DFT results

With r2SCAN+rVV10, we obtain for monoclinic (P21/c) ZrO2 with In on 6.25% of the cation sites and compensating vacancies on 1.56% of the O sites (clamped to the polar phase's (001) plane at 0% biaxial strain, in its own lowest orientation, one quasi-random Zr30In2O63 cell) a mean In charge state from Bader partitioning, positive for electron loss of 2.00 e.
With r2SCAN+rVV10, we obtain for a surface O atom (bonded to 2 Ga, and to Al of the adsorbate; 0.4 Å above the adsorbate-free surface's top heavy atom) beside reacted AlMe2Cl (split into CH3AlCl (on Ga and O) and CH3 (on Ga)) on bare (010) face of beta-Ga2O3 (surface concentration Γ = 0.73 nm⁻²) (remark: the surface is metastable, as it has a lower form; other products may be lower) a shortest O-Ga bond distance of 1.88 Å, a largest bonded O–Ga distance of 1.91 Å and an interatomic distance of the O-Al bond (substrate to adsorbate) of 1.82 Å.
With r²SCAN, we obtain for wurtzite AlN with Mg on 25% of the cation sites and Zr on 25% of the cation sites, with the dopants filling whole columns along c (stress-free, Al24Mg12Zr12N48 cell, uniform polarization reversal through the layered hexagonal structure) (remark: not checked against measurements) a polarization reversal barrier of 74.0 meV per formula unit, an end-point energy difference of the switching path (final minus initial) at fixed dopant arrangement of -1.7 meV per formula unit and a Psp (half the switching charge along c) of 93.7 μC/cm².
With HSE06 ΔSCF on r2SCAN geometries, we obtain for boron at the aluminum position complexed with gallium at the aluminum position (B_Al–Ga_Al) in aluminum nitride (AlN) (charge 0, atom: N with 1 B at 1.67 Å, 2 Al at 1.93 Å and 1 Ga at 1.99 Å, 1.7 Å from the defect) (remark: such values missed their lab check) a change in nitrogen 1s binding energy from its perfect-crystal value of 0.35 eV.
With harmonic transition-state theory on rev-vdW-DF2, we obtain for the reaction Ni(tmeda)Cl2* → NiCl2* + tmeda* on Ni/Si-terminated NiSi(111) precovered with 3.9 I per nm² (1.54 nm² cell, tmeda: tetramethylethylenediamine) (remark: this method missed its lab check on clean surfaces' barriers; the path may rise further; only an estimate, as no saddle converged; may be too fast, as any rise to the separated fragments isn't counted) a log10(kf/s⁻¹) at 200 °C of 8.5, a log10(kf/s⁻¹) at 300 °C of 9.1 and a log10(kf/s⁻¹) at 400 °C of 9.5.
Calculations on Br trapped at a vacancy of Ru in ruthenium silicide (RuSi) in Pm-3m (Br adjacent to 8 Si and 4 Ru) with r²SCAN (remark: rough, from a coarse k-mesh) yield a defect relaxation volume of 13.7 Å³.
Calculations on magnesium at the gallium position complexed with scandium at the gallium position (Mg_Ga–Sc_Ga) in gallium nitride (GaN) (charge -1, atom: Sc with 4 N at 2.03 to 2.07 Å, part of the defect) with HSE06 ΔSCF on r2SCAN geometries (remark: such values missed their lab check, which had only other elements) yield a Sc 2p XPS chemical shift vs. Sc on the Ga site (q = 0) of -0.55 eV.
With TASK on r2SCAN geometries, we obtain for GaSb (F-43m) with Se replacing 3.12% of the Sb atoms (5.5×10²⁰ cm⁻³) (neutral dopant repeated periodically, cell clamped at the dopant-free r2SCAN+rVV10 lattice, SO coupling ignored) (remark: not checked against measurements; the mass is rough, as the band is strongly mixed) a Fermi-surface band velocity as a fraction of the undoped band's, corrected for folding by the dopant superlattice of 0.89.
Calculations on a Ga atom (with a share of the trapped electrons; neighbours O at 1.88, 1.94, 2.11 and 2.24 Å; nearest metal Ga at 2.46 Å; 1.87 Å from the defect) at an O vacancy (charge 0; the missing O was bonded to 3 Ga; nearest metals Ga at 1.5 Å, Ga at 1.9 Å, Ga at 2.2 Å, Ga at 3.1 Å and Zn at 3.4 Å) in a-GaZnO (Ga:Zn = 2:1) with r2SCAN ΔSCF (remark: not checked against measurements; a learned potential made the glass; includes a lasting rearrangement of the glass) yield a XPS chemical shift ΔEb of the Ga 2p level relative to its mean in the defect-free film of -0.41 eV.
With PBE0-D3(BJ)/SMD//B3LYP-D4, we obtain for Si-N bond breaking by H2O, with assistance from NH3, in the water-solvated Si(CH2SiH3)(OH)2-NHSiH3 cluster model of SiCN (extra explicit waters: 3, etchant: 1 M, mechanism: associative, path: alternative to the lowest found) (remark: this method missed its lab check; ωB97M-V's Si-N barriers are far below those from measured etch rates) a ΔG‡ at 25 °C (maximum rise in G from the reactants or any prior minimum) of 85.9 kJ/mol.
Calculations on beryllium at a substitutional site complexed with sulfur at a substitutional site (Be_C–S_C) in cubic diamond (C) (charge -1, spin 1/2, about Cs symmetry, nucleus: Be with 3 C at 1.61 Å and 1 S at 1.76 Å, part of the defect, 1.76 Å from the atom with the most spin) with PBEsol on HSE06 geometries yield an A_iso(⁹Be) of 0.76 MHz, a ⁹Be anisotropic hyperfine parameter b (A∥ = a + 2b) of -0.28 MHz, an e²qQ/h (⁹Be) of 1.70 MHz and an integrated spin magnetization in the atom's Voronoi volume of 0.006 electrons.
Calculations on heterolytic Sc–iPr cleavage of gas-phase Sc(iPr)Cl2 by electron impact, yielding ScCl2⁻ and the 2-propyl cation with the electron scattered with B2GP-PLYP-D3(BJ)//ωB97X-D3(BJ) (remark: not checked against measurements) yield a thermochemical threshold at 0 K of 8.55 eV.
Calculations on SiH3SiHSiH3 adsorbed on Si-terminated CoSi2(111) precovered with 0.7 iPr-dad per nm² (1.49 nm² cell, iPr-dad: 1,4-diisopropyl-1,4-diazabutadiene) with rev-vdW-DF2 (remark: a pose with a barely broken bond is lower; an adsorbed state may be short-lived) yield a minimum adsorbate–surface Si–Co distance of 2.36 Å, a shortest Si_ads–Si_surf distance of 2.83 Å, a d_max(Si-H) within the adsorbate of 1.52 Å and a length of the Si–Si bond in the adsorbed state of 2.38 Å.
With LAK on r2SCAN geometries, we obtain for a Ga atom (bonded to 4 O; 3.54 Å from the defect) at an O vacancy holding two H (charge +2; as one H on metal and a hydroxyl; the missing O was bonded to 4 In; nearest metals In at 2.1 Å, In at 2.3 Å, In at 2.3 Å, In at 2.6 Å and Ga at 3.5 Å) in amorphous In-Ga-Zn-O (In:Ga:Zn = 3:1:2) (remark: such values missed their lab check; a learned potential made the glass) a ⁷¹Ga quadrupolar coupling constant C_Q of 24.1 MHz.
Calculations on an O atom (bonded to 2 In and 1 Ga; 2.52 Å from the defect) at interstitial H (charge +1; as a hydroxyl; nearest metals Ga at 2.4 Å, In at 2.6 Å, Ga at 2.7 Å, Ga at 2.9 Å and Ga at 3.0 Å) in a-InGaO (In:Ga = 1:5) with HSE06 on r2SCAN geometries (remark: such values missed their lab check; a learned potential made the glass) yield a ¹⁷O NMR quadrupolar coupling parameter C_Q of 4.86 MHz.
Calculations on palladium at the hafnium position (Pd_Hf) in monoclinic HfO2 in P2_1/c (charge +2, spin 1, about C1 symmetry, nucleus: Hf with 7 O at 2.02 to 2.28 Å, 4.11 Å from the atom with the most spin) with DD-PBE0 on HSE06 geometries yield an integrated spin magnetization in the atom's Voronoi volume of -0.011 electrons.
With RPBE//rev-vdW-DF2, we obtain for TiCl4(ads) → TiCl3(ads) + Cl(ads) on Al-terminated Al3Ti(110), CH3-precovered at 7.1 nm⁻² (simulation cell of 1.4 nm² in the surface plane) (remark: the layer has a lower arrangement that the search missed; the surface itself rearranges; the layer rearranges into a higher form than its reference, and a lower one may exist; the search may have missed a lower arrangement of the layer; the layer is metastable; getting through the layer probably has a higher barrier; only an estimate, as no saddle converged; it binds differently on the clean surface) a ΔΔE_TS (covered − clean, each vs. gas phase) of 3.28 eV.
Calculations on one adsorbed Bi atom on an Ru(0001) substrate with r2SCAN+rVV10 yield a minimum adatom–Ru distance in the ground-state adsorption geometry of 2.73 Å, a had at the global-minimum site (zero at the clean surface's outermost atom) of 2.21 Å, a Bader charge at the lowest-energy site of 0.24 e, an abs(ms) of the adatom from Hirshfeld partitioning, lowest-energy adsorption site of 0.00 μB and an energy cost of moving from the fcc to the hcp hollow of -0.030 eV.
With RPBE, we obtain for SiC in F-43m (isotropic in-plane tensile strain, (111) orientation, out-of-plane lattice spacing optimized) a true stress averaged over the two in-plane directions at ε_biax = 0.8% of 4.32 GPa, a true stress averaged over the two in-plane directions at ε_biax = 2% of 10.2 GPa, a true stress averaged over the two in-plane directions at ε_biax = 4% of 18.7 GPa, a true stress averaged over the two in-plane directions at ε_biax = 6% of 25.5 GPa, a true stress averaged over the two in-plane directions at ε_biax = 8% of 30.9 GPa and a true stress averaged over the two in-plane directions at ε_biax = 10% of 35.1 GPa.
With ωB97M-V//r2SCAN+rVV10, we obtain for the reaction H* + H* → H2(g) (recombinative desorption) at two top atoms that face each other across a trough (Ga-H and Sb-H) on otherwise clean GaSb(110) (1.58 nm² cell) (remark: r2SCAN+rVV10 missed its lab check on barriers) an activation energy Ea of 1.04 eV and an Eb,rev referenced to the adsorbed products of 1.47 eV.
Calculations on MoO2Br2 on NH-precovered Mo(321) (12.6 NH/nm²) (simulation cell of 1.11 nm² in the surface plane) with rev-vdW-DF2 (remark: this method missed its lab check on clean surfaces; it may split as it lands; a ligand has nearly left the adsorbed molecule) yield an Ead (negative = bound) of -3.64 eV.
With optB88-vdW//rev-vdW-DF2, we obtain for B adatom layer on the (100) face of rhodium (simulation cell of 1.16 nm² in the surface plane) (remark: the surface itself rearranges; may be far too high, as forms that rebuild the surface were set aside; the thin slab's top layer has slid) a mean reaction energy per adsorbate for forming the adlayer from BH3(g) and H2(g), at 16.3 nm⁻² of -1.75 eV, a mean reaction energy per adsorbate for forming the adlayer from BH3(g) and H2(g), at 19.8 nm⁻² of -1.67 eV and a mean reaction energy per adsorbate for forming the adlayer from BH3(g) and H2(g), at 20.7 nm⁻² of -1.62 eV.
With optB88-vdW//rev-vdW-DF2, we obtain for the bond-breaking step that turns adsorbed SiH2N(CH3)2 into adsorbed SiHN(CH3)2 plus hydrogen adatom on Si/Ti-terminated Ti5Si3(0001) (remark: the same calculation in rev-vdW-DF2 missed its lab check; the program warned about an electronic state) an activation energy from the adsorbed reactant of 0.42 eV.
With LAK ΔSCF on r2SCAN geometries, we obtain for an O atom (bonded to 3 Al at 1.76 to 1.83 Å; 2.5 Å from the defect's centre; 3.3 Å into the amorphous Al2O3 from the electrode's outer plane) at an O vacancy (3.7 Å into the amorphous Al2O3 from the electrode's outer plane) in a stack of Mo(110)/a-Al2O3/Mo(110) MIM structure with 6.2 added oxygen atoms per nm² (remark: atoms' shifts narrowly missed their lab check; one small model of the interface; the stack has a lower, rebuilt form; the oxide's binding energies are probably too high) an O 1s core-electron binding energy (CEBE) from the Fermi level, with one-line calibration to experiment of 532.13 eV.
Calculations on O3/fluorinated rutile-GeO2(110) (F_t 5.6 nm⁻², F_br 5.6 nm⁻²) (coverage 0.93 × 10¹⁴ cm⁻², molecular state) with r2SCAN+rVV10 yield a deformation energy of the substrate of 0.00 eV, an energy cost of distorting the adsorbate from its free geometry to its adsorbed geometry of 0.00 eV, an interaction energy of adsorbate and substrate frozen in their adsorbed geometries of -0.28 eV, a nonlocal dispersion contribution to the adsorption energy of -0.14 eV, a change in zero-point energy upon adsorption of 0.03 eV and a highest harmonic vibrational frequency of the adsorbate of 1241 cm⁻¹.
Calculations on scandium at the hafnium position complexed with an oxygen vacancy (Sc_Hf–V_O) in ordered Hf0.5Zr0.5O2 in Pc (at an O site coordinated by 2 Hf and 2 Zr (mean distance 2.19 Å), magnetic moment 1 μB in charge state 0 and 0 μB in charge state -1, metastable configuration in charge state 0) with DD-r2SCAN (remark: such values missed their lab check) yield an emission bandwidth at 0 K for electron capture by a center of charge 0 of 0.48 eV.
With ωB97M-V//r2SCAN+rVV10, we obtain for the reaction Cu(THF)* + Cl* → Cu vacancy + CuCl(THF)(g) at a top Cu atom (originally bonded to 3 Cl) on CuCl (110) surface (lateral cell area of 1.60 nm²) (remark: not checked against measurements; the whole slab distorted, so it may not be the real surface) an etch product desorption energy of 2.25 eV.
With ωB97X-D3(BJ), we obtain for gaseous La(SiMe3)Cl2⁻ (doublet, rearranged, anion of: dichloro(trimethylsilyl)lanthanum) a La–Si interatomic distance of 3.070 Å and a La-Cl distance (min.) of 2.667 Å.
Calculations on an isolated Co adatom on Ta(110) whose top layer contains Si at a fraction of 1/4 with r2SCAN+rVV10 (remark: not checked against measurements; the adatom is metastable, as it's lower once it enters or rearranges the surface; probably depends on the cell's size; the added element's arrangement is assumed) yield an activation energy for adatom hopping along the easiest direction of 1.246 eV.
With HSE, we obtain for interstitial O near the HfO2/Si(001) interface (0.7 Å into the Si from interface 1, the upper (001) face of Si against HfO2, bonded to 2 Si at charge 0, bonded to 1 Hf + 2 Si at charge -2) (remark: one site in one model; one charge is only metastable; not converged with the cell's size; this method missed its lab check) an Et − Ev (0/-1), Si of 2.52 eV, a separation of the Si conduction-band bottom from the 0/-1 charge-state transition level, E_CBM − ε of -1.40 eV, a (0/-1) charge transition level above the VBM of amorphous HfO2 of 4.70 eV and a depth of the (0/-1) defect level below the conduction band edge of amorphous HfO2 of 0.85 eV.
Calculations on magnesium at the aluminum position (Mg_Al) in θ-Al2O3 (charge 0, spin 1/2, on the Al site with 6 O at a mean 1.93 Å, about C1 symmetry, nucleus: O with 2 Al at 1.72 to 1.73 Å and 1 Mg at 1.96 Å, 2.85 Å from the atom with the most spin) with PBEsol on HSE06 geometries (remark: HSE06, which gave the structure, may spread the hole too far) yield a ¹⁷O isotropic hyperfine coupling constant of -4.42 MHz, an A_dip(¹⁷O) (A∥ = A_iso + 2A_dip) of -10.2 MHz, a ¹⁷O quadrupolar coupling constant CQ of 2.09 MHz and an integrated spin magnetization in the atom's Voronoi volume of 0.065 electrons.
Calculations on gold at a substitutional site complexed with vanadium at an interstitial site in Si (charge +2, spin 1, about C2v symmetry, nucleus: V with 9 Si at 2.45 to 2.77 Å and 1 Au at 2.75 Å, part of the defect and with the most spin) with HSE (remark: transition-metal guests' couplings missed their lab check; the orbital term is left out, and may be large) yield a ⁵¹V HFC tensor eigenvalue with the smallest absolute value of -66.0 MHz, an A(⁵¹V) principal value (second largest in magnitude) of -88.2 MHz, a principal ⁵¹V hyperfine coupling constant of largest magnitude of -104 MHz and a core-electron contribution to the ⁵¹V Fermi contact coupling of -265 MHz.